First-principles data

LaPt3Sn [I4mm] by r2SCAN meta-GGA → energy width ΔE of the hyperbolic window 0.00 eV, mean imaginary dielectric constant ε₂ due to interband transitions at wavelengths of 800 to 2500 nm 36